First-principles data

When a Nb$_{\mathrm{Ti}}$ center in GaIr$_4$TiZn$_2$ (P4/mmm) (sublattice concentration 1/4) is calculated with SOGGA, the energy of substitution is 0.90 eV.

We ran rMS-RPBEl on a C$_{\mathrm{B}}$ center (4-fold site) in α-B$_3$H$_8$K (sublattice concentration 1/12) (remark: doubtful: it includes the strain energy of another functional's geometry) and found that its energy of substitution is 1.00 eV.

When the (110) surface of CaLaCuGa (F-43m) (7.7 Å film) is calculated with DFT (PBEsol), the E$_{vac}$ − E$_F$ is 3.27 eV.

When a Hg$_{\mathrm{In}}$ center in CuAu-ordered CuInS$_2$ (P$\bar{4}$m2) (sublattice concentration 1/8) is calculated with SevenNet-0 (machine-learned potential), the energy of substitution is 1.11 eV.